At the r²SCAN level, GaSeZr (P4/nmm) shows a density of states within about 0.2 eV of the Fermi level of 0.475 states/eV per atom, a Drude plasma energy (mean over directions) of 4.513 eV, a Drude plasma energy (in the basal plane) of 5.407 eV, a Drude plasma energy (along c) of 1.624 eV, a resistivity times mean free path, ρλ (mean over directions) of 15.92 10⁻¹⁶ Ω m² and a resistivity times mean free path, ρλ (in the basal plane) of 11.84 10⁻¹⁶ Ω m².
According to LDA, Mg3ScY2 (P4/mmm) has a density of states within about 0.2 eV of the Fermi level of 1.278 states/eV per atom.